DFT results

Task: estimate the hybrid DFT (HSE06) result for Cd4Se3Te in R-3m.
Answer: computed E_gap 0.0 eV

Task: estimate the M06-SX result for beta-copper aluminum dioxide.
Answer: computed E_gap 2.5 eV